According to HSE06 on r2SCAN geometries, an O atom (neighbours Ga at 1.84 Å (which has 4 O), In at 2.09 Å (4 O), In at 2.14 Å (5 O); 2.75 Å from the defect) at an O vacancy (charge +2; the missing O was bonded to 2 In and 1 Ga; nearest metals In at 2.1 Å, In at 2.3 Å, Ga at 2.7 Å, Ga at 3.3 Å and Ga at 3.9 Å) in InGaZnO<sub>4</sub> in a low-density amorphous state at 4.75 g/cm³ (remark: such values missed their lab check; a learned potential made the glass) has a quadrupole coupling C_Q of ¹⁷O of 6.42 MHz and a field-gradient asymmetry η of 0.34.
According to r2SCAN meta-GGA, an O atom (bonded to 3 In and 1 Ga; 2.78 Å from the defect) at an O vacancy (charge +2; the missing O was bonded to 2 In and 2 Zn; nearest metals Zn at 2.2 Å, Zn at 2.4 Å, In at 2.5 Å, In at 2.7 Å and Ga at 2.9 Å) in amorphous In-Ga-Zn oxide (In:Ga:Zn = 2:1:1) (remark: such values missed their lab check; a learned potential made the glass; includes a lasting rearrangement of the glass) has a quadrupole coupling C_Q of ¹⁷O of 2.51 MHz and a field-gradient asymmetry η of 0.67.
At the LAK on r2SCAN geometries level, an O atom (bonded to 2 In and 2 Zn; 3.85 Å from the defect) at interstitial H (charge -1; as H on metal; nearest metals Zn at 1.7 Å, In at 1.8 Å, Zn at 2.5 Å, In at 2.8 Å and Zn at 3.3 Å) in a-InZnO (In:Zn = 1:1) (remark: such values missed their lab check; a learned potential made the glass; usually not the lowest form at this charge) shows a quadrupole coupling C_Q of ¹⁷O of -2.34 MHz.
At the r2SCAN meta-GGA level, an O atom (bonded to 2 In and 1 Ga at 1.88 to 2.18 Å) in amorphous In-Ga-Zn-O (In:Ga:Zn = 3:1:1) (pristine structure from quench run 3) (remark: such values missed their lab check; a learned potential made the glass) shows a quadrupole coupling C_Q of ¹⁷O of 3.82 MHz and a field-gradient asymmetry η of 0.66.